Computed values

wurtzite AlN (space group P63mc), Ca on Al's site next to Zr on Al's site, charge -1, spin 1/2, about Cs symmetry, nucleus: N with 3 Al at 1.88 Å and 1 Zr at 2.15 Å, 2.15 Å from the atom with the most spin | r²SCAN on HSE06 geometries (remark: in a test radical the isotropic part was over 25% off the all-electron value) | ¹⁴N isotropic hyperfine coupling constant: 0.95 MHz | nitrogen-14 anisotropic hyperfine parameter (A∥ − a)/2: 1.75 MHz
amorphous Ga-Zn oxide (Ga:Zn = 2:1), O atom (bonded to 2 Ga and 1 Zn; 2.91 Å from the defect) at an O vacancy (charge +2; the missing O was bonded to 3 Ga; nearest metals Ga at 1.7 Å, Ga at 1.9 Å, Ga at 2.5 Å, Ga at 3.3 Å and Zn at 3.3 Å) | DFT (r2SCAN) (remark: not checked against measurements; a learned potential made the glass; includes a lasting rearrangement of the glass; without the cell's charged background, about 0.2 eV higher per unit of positive charge; with the core hole its sign may differ) | O 1s binding energy shift in the initial-state approximation, relative to the O mean in the pristine film: -0.06 eV | initial-state chemical shift of the O 1s XPS binding energy from the same atom's defect-free value: 0.15 eV
Zn4SeS3 (space group P-43m), Br on S's site, an ordered alloy | DD-RSH-CAM (remark: a charge may not be stable; a further charge may be stable; this method missed its lab check) | q_max (stable charge states): 1 e | lowest thermodynamically stable charge state: -1 e
symmetric Σ5 [001] tilt grain boundary on the (210) plane of CsCl-type RuAl containing P in place of Al, 0.84 solute atoms per nm² | DFT (r2SCAN) | d_min(P-Ru): 2.31 Å | d_min(P-Al): 2.66 Å | additional expansion perpendicular to the boundary plane vs. the clean boundary: -0.02 Å
low quartz (silicon(IV) oxide), Hf_Si–Zr_Si pair, charge -1, spin 1/2, about C1 symmetry | hybrid DFT (HSE06) (remark: a lower, rearranged state exists) | integrated spin density summed over all Hf sites: 0.22 electrons | integrated spin density summed over all O sites: 0.32 electrons | integrated spin density summed over all Si sites: 0.01 electrons | integrated spin density summed over all Zr sites: 0.45 electrons
added Mo atom in a-MgSiO₃, charge 0, mean over cells' lowest sites | HSE06 on r²SCAN geometries (remark: not checked against measurements; a learned potential made the glass) | insertion energy relative to an isolated Mo atom: -1.24 eV
diamond-cubic germanium (space group Fd3̄m), As_Ge–Sb_Ge pair, in its lowest form at each charge | hybrid DFT (HSE06) | algebraically smallest eigenvalue of P_ij, the elastic dipole tensor, in the 0 charge state (positive if the crystal expands): 4.0 eV | median of the three elastic dipole tensor eigenvalues for the defect with charge 0 (positive when the crystal tends to expand): 4.0 eV | highest principal component of the elastic dipole tensor, P_max (charge state 0, positive for expansion of the host): 10.0 eV
(0001) face of beta-Si₃N₄ carrying 6.0 NH₂ sites and 6.0 NH sites per nm², band of the N-H stretch of weakly hydrogen-bonded NH bonded to two Si (one mode per cell) at the reacting site after the step N-H* + SiHCl3 → N-SiHCl2* + HCl, 1.5 nm² cell | rev-vdW-DF2 (remark: such values missed their lab check in r2SCAN+rVV10; the product may have lower forms) | vibrational frequency in the harmonic approximation: 3360 cm⁻¹
ZnInGaO₄ (IGZO) (space group R3m), Pb_In, ordered model, charge +1, no free-carrier scattering, 1e20 defects/cm³ | HSE06 (partly with r²SCAN force constants) + T-matrix and Boltzmann transport (remark: the same calculation in r2SCAN missed its lab check on dopants that give free carriers; the defect's scattering is probably a little low; the real, disordered material conducts heat much less well) | average phonon-defect scattering rate at 0.5 THz due to force-constant changes only: 0.0038 ns⁻¹ | average phonon-defect scattering rate at 1 THz due to force-constant changes only: 0.051 ns⁻¹ | average phonon-defect scattering rate at 1.5 THz due to force-constant changes only: 0.24 ns⁻¹ | average phonon-defect scattering rate at 2 THz due to force-constant changes only: 0.59 ns⁻¹ | average phonon-defect scattering rate at 3 THz due to force-constant changes only: 28 ns⁻¹ | average phonon-defect scattering rate at 4 THz due to force-constant changes only: 16 ns⁻¹
HfO2 (space group Pca21), Al on Hf's site next to N on O's site, charge -1, spin 1/2, on the O site with 3 Hf at a mean 2.10 Å, about C1 symmetry, nucleus: O with 1 Al at 1.99 Å and 2 Hf at 2.01 to 2.12 Å, 2.63 Å from the atom with the most spin | PBEsol on HSE06 geometries (remark: the electron may be partly the host's own) | Fermi contact hyperfine coupling a_iso of ¹⁷O: -6.21 MHz | electron–nuclear dipolar coupling constant T for ¹⁷O (A∥ = A_iso + 2T): -5.76 MHz | net spin within the atom's Voronoi cell: 0.035 electrons
(0001) surface of layered hexagonal (P63/mmc) ZnO, bare, lowest termination found | r²SCAN+rVV10 (remark: not checked against measurements) | surface free energy: 0.73 J/m^2
TaN (tantalum(III) nitride) (space group P6̄2m), Mgᵢ | DFT (r2SCAN) (remark: not checked against measurements; may not be converged with the cell's size) | dissolution energy of Mg, referenced to bulk Mg: 9.91 eV
amorphous In-Ga-Zn oxide (In:Ga:Zn = 2:1:2), Ga atom (bonded to 4 O; 3.80 Å from the defect) at interstitial H (charge +1; as a hydroxyl; nearest metals Zn at 2.4 Å, Zn at 2.4 Å, In at 2.5 Å, In at 2.6 Å and Ga at 2.7 Å) | DFT (r2SCAN) (remark: such values missed their lab check; a learned potential made the glass) | gallium-71 quadrupolar coupling C_Q: -16.6 MHz | asymmetry parameter η of the electric field gradient tensor: 0.41
homogeneous gas-phase protolytic reaction between Al(CH₃)₂(OH) and H₂O producing Al(CH₃)(OH)₂ and CH₄ | ωB97X-D3(BJ) | length of the new aluminum–oxygen bond in the first reaction product: 1.70 Å | Mayer bond order of the new Al-O bond in the first product: 1.22 | Hirshfeld partial charge on the Al atom of the first product: 0.66 e | d(H–C) of the new bond in the second product: 1.10 Å | Mayer bond index for the H-C bond formed in the second product: 1.00
the reaction SiH3N(CH3)2* → SiH2N(CH3)2* + H* on Si-terminated tetragonal WSi2(112) precovered with 6.4 Br per nm², 1.24 nm² cell | harmonic transition-state theory on RPBE//rev-vdW-DF2 (remark: the surface itself rearranges; the layer has a lower arrangement that the search missed; the layer rearranges into a higher form than its reference, and a lower one may exist; DFT didn't follow the whole path; may be too fast, as any rise to the separated fragments isn't counted; the reactant is unbound in this method, so this means little) | log10(k_f/s⁻¹) at 200 °C: -15.1 | log10(k_f/s⁻¹) at 300 °C: -10.7 | log10(k_f/s⁻¹) at 400 °C: -7.6
Au on Si's site with added H near the interface of Si4O5N2 on Si(001), 3.4 Å into the Si from interface 1 | hybrid DFT (HSE06) (remark: one site in one model; not checked against measurements) | H binding energy with respect to the isolated atom, Fermi energy at the conduction-band edge of Si (positive if binding is favourable): 2.25 eV
amorphous InGaZnO₄ with an amorphous SiO₂ overlayer, O atom (bonded to 1 Si at 1.64 Å and 2 In at 2.13 to 2.34 Å; 2.8 Å from the defect's centre; 0.1 Å into the amorphous SiO2 from the interface) at an O vacancy with added NH (charge 0; 1.6 Å into the amorphous InGaZnO4 from the interface) in a stack | PBEsol ΔSCF on HSE06 geometries (remark: atoms' shifts narrowly missed their lab check; one small model of the interface; includes this model's interface dipole) | O 1s chemical shift from the average binding energy in the bulk-like region of the amorphous InGaZnO₄ in the absence of the defect: 0.82 eV | O 1s initial-state shift with respect to the average binding energy in the interior of the amorphous InGaZnO₄ without the defect: 0.18 eV | screening contribution to the O 1s binding-energy shift with respect to the average inside the a-InGaZnO₄ without the defect: 0.64 eV
RuCl4 adsorbed on Ru(0001) precovered with 5.9 CH3 per nm², 1.02 nm² cell | RPBE//rev-vdW-DF2 (remark: the same calculation in rev-vdW-DF2 missed its lab check on clean surfaces) | adsorption energy (negative values indicate binding): -1.91 eV
(0001)-oriented α-Al₂O₃ with a hydroxylated surface (15.3 bridging OH sites/nm²), band of the O-H stretch of hydrogen-bonded OH bonded to two Al (the 2nd highest in wavenumber of 4 such; one mode per cell) at the reacting site after the step O-H* + (O)2HfCl2* → (O)3HfCl* + HCl (earlier: HfCl4 binds at O-H and loses Cl as HCl, then the grafted group loses Cl as HCl to another O-H), 1.4 nm² cell | rev-vdW-DF2 (remark: not checked against measurements; the product may have lower forms) | I_IR per cell (E ⊥ surface): 0.5 km/mol
regular O atom near the interface of Al2O3 on cation-terminated In0.5Ga0.5As(001), 0.8 Å into the amorphous Al2O3 from interface 2, the lower cation-terminated (001) face of In0.5Ga0.5As against Al2O3, total charge +1, reaction: H in a bond of the channel → H on the interface's O | hybrid DFT (HSE06) (remark: one path at one site in one model; the bonds that change differ from those named; the products have a lower arrangement; not checked against measurements) | reverse reaction barrier: 1.00 eV | energy of reaction (final minus initial state): -0.04 eV
a single Mo adatom on Pt(111) with a quarter monolayer of S | r²SCAN+rVV10 (remark: not checked against measurements; a lower route may have been missed; the adatom is metastable, as it's lower once it enters or rearranges the surface; it has partly or wholly broken a bond of the surface; the program warned about an electronic state; the added element's arrangement is assumed) | E_a for hopping along the fast-diffusion direction: 0.584 eV
amorphous InGaZn₄O₇ with an amorphous HfO₂ overlayer, O atom (bonded to 1 Ga at 1.96 Å and 3 Zn at 1.98 to 2.15 Å; 2.4 Å from the defect's centre; 4.3 Å into the amorphous InGaZn4O7 from the interface) at an O vacancy (charge 0; 2.0 Å into the amorphous InGaZn4O7 from the interface) in a stack | r²SCAN ΔSCF on HSE06 geometries (remark: atoms' shifts narrowly missed their lab check; one small model of the interface; includes a wider rearrangement of the stack; atoms move off their sites) | ΔBE (O 1s, same atom, with defect minus without): 0.18 eV
amorphous HfSiO4, reaction Si-O + NH3 → Si-NH2 + H-O of one molecule with one Si-O bond, at one 1.59 Å bond picked as typical, with the attacked Si bonded to 4 O, and the leaving O to 1 Si and 1 Hf at an angle of 157° to the bond | transition-state theory on r²SCAN+rVV10 (remark: not checked against measurements; a learned potential made the glass; other bonds change too; includes the molecule's move from another atom, where it may react more easily; the attacked bond doesn't fully break; a higher saddle may lie on the way; no tunnelling or back reaction) | pre-exponential factor including the ZPE term at 25 °C (log10 of the value in s⁻¹): 14.9 | pre-exponential factor including the ZPE term at 400 °C (log10 of the value in s⁻¹): 13.7 | pre-exponential factor including the ZPE term at 900 °C (log10 of the value in s⁻¹): 13.3
heavily selenium-doped SiGe (F-43m, 1.5×10²¹ dopant atoms/cm³ on 6.25% of the germanium sites), ordered alloy, periodic array of neutral dopants, at the undoped r2SCAN lattice, no spin-orbit coupling | TASK on r²SCAN geometries (remark: not checked against measurements; its carriers are neither clearly free nor bound; the conduction band edge is ill-defined) | doping-induced shift of the lowest level of the split conduction band edge: -0.455 eV | spectral weight of the lowest sublevel of the split CBM: 56 % | doping-induced energy shift of the second level from the bottom of the split CB edge manifold: 0.243 eV | unfolding weight of the second CBM sublevel in order of increasing energy: 40 %
lithium- and silicon-codoped wurtzite AlN, with 8.33% and 16.7% of cation sites occupied, respectively, stress-free, one quasi-random Al36Si8Li4N48 cell, uniform polarization reversal through the layered hexagonal structure | r²SCAN+rVV10 | volume per cation site (TS): 19.07 Å³ | saddle-point c/a ratio: 1.264 | theoretical band-gap energy (at the transition state): 3.03 eV
La-doped polar orthorhombic HfO₂ (Pca2₁) with La on 12.5% of cation sites and charge-compensating vacancies on 3.12% of O sites, clamped to the polar phase's (001) plane at +2% biaxial strain, in its own lowest orientation, one quasi-random Hf28La4O62 cell | r²SCAN+rVV10 (remark: not checked against measurements) | shortest cell edge in the pseudocubic setting: 5.042 Å | intermediate edge length of the pseudocubic cell: 5.196 Å | longest pseudocubic lattice constant: 5.374 Å
hydroxylated hexagonal La2O3(0001), with 10.0 OH per nm², O atom (in C7H12NOZr; bonded to H and Zr; accepting 2 H bonds from O) of the adsorbed product of the step O-Zr(C5H5)(NMe2)2* + H2O → O-Zr(C5H5)(NMe2)(OH)* + HNMe2 (earlier: ZrCp(NMe2)3 binds at O-H and loses NMe2 as HNMe2), coverage 0.83 per nm² | r²SCAN ΔSCF on r²SCAN+rVV10 geometries (remark: not checked against measurements; one of several forms of this termination; the surface is metastable, as it has a lower form; the product may have lower forms) | O 1s initial-state shift vs. O bound to 2 H in H₂O(g): -2.00 eV
3C-SiC (space group F-43m), P on Si's site next to a vacancy of Si, in its lowest form at each charge | hybrid DFT (HSE06) (remark: not checked against measurements) | P_min (q = -1, E_F at VBM), lowest principal value of the elastic dipole tensor P_ij (P > 0 for expansion): -3.4 eV | intermediate principal value of the elastic dipole tensor (positive = expansive) for charge state -1, Fermi level at the VBM: -3.0 eV | highest principal component of the elastic dipole tensor, P_max (charge state -1, Fermi level at the valence band maximum, positive for expansion of the host): 5.5 eV
adsorbate-free Co(0001), surface Co atom (bonded to 9 Co, and to N of the adsorbate; 0.2 Å above the adsorbate-free surface's top heavy atom) beside intact adsorbed 1,2,4-triazole, coverage 1.19 per nm² | PBEsol ΔSCF on r²SCAN+rVV10 geometries (remark: its lab check passed, but had no case like this; about the mean of a spin-split line) | XPS chemical shift of Co 2p3/2 from the substrate component: -0.08 eV
transition state of the gas-phase protolysis Rh(MeCp)(chd) + PH3 → Rh(PH2)(chd) + MeCpH, singlet path; MeCpH: 1-methylcyclopentadiene, chd: 1,3-cyclohexadiene | ωB97X-D3(BJ) | bond-forming H···C distance: 1.38 Å | MBO(H···C) for the bond being formed: 0.46
reaction cyclo[C(CH3)CH(Si)CHCHCH]* → (MeCp)* + Si* on Sc/Si-terminated ScSi(010) (axes c < a < b) | r²SCAN+rVV10//rev-vdW-DF2 (remark: the same calculation in rev-vdW-DF2 missed its lab check; no saddle, as the path falls straight to the products) | E_max(proposed path) − E(adsorbed reactant): 0.11 eV
pre-reaction complex of the gas-phase ligand exchange TaH(CH₃)₂Cl₂ + AlH₃ → TaH₂(CH₃)Cl₂ + AlH₂(CH₃), singlet | ωB97X-D3(BJ) | molar entropy at 298 K and 1 bar referenced to the isolated reactants: -155.5 J/(mol K) | Ta–Al distance for the extra bond between the two reactants: 2.85 Å | Mayer bond order of the additional Ta–Al bond between the two reactants: 0.41 | H–Al distance for the extra bond between the two reactants: 1.71 Å | Mayer bond order of the additional H–Al bond between the two reactants: 0.40 | Hirshfeld fragment charge (first reactant): 0.05 e